Formula, Symmetry, Method, Remark, E_form [eV per atom]
Rh1 V1, Pmma, r²SCAN, -, -0.40
Cd2 Mg1 Te4 Zn1, R3m, OFR2, doubtful: it includes the strain energy of another functional's geometry, -0.58
Mg1 Ni1 O6 Sn2, R3, HSE, doubtful: it includes the strain energy of another functional's geometry, -1.84
As2 Co1 Mg2 O8, P-1, AM05, doubtful: it includes the strain energy of another functional's geometry, -1.48
Ca1 Pd1 Sn6, P4/mmm, r²SCAN, -, -0.17
As1 B6 N1 P4, P3m1, MACE-MPA-0 (machine-learned potential), -, -0.21
Ta4VCr5, P4/mmm, BEEF-vdW, doubtful: it includes the strain energy of another functional's geometry, -0.01
C6 Ge2 Pb3 Si5, P3m1, r2SCAN-L, doubtful: it includes the strain energy of another functional's geometry, 0.53
Mn1 O6 Sr2 U1, Fm-3m, r²SCAN, -, -3.07
Ba3 Ge4, Immm, r²SCAN, -, -0.64
Sc3BiSe2, Immm, r²SCAN, -, -1.45
Ag3 Cu1 Se2, R-3m, HSE, doubtful: it includes the strain energy of another functional's geometry, -0.14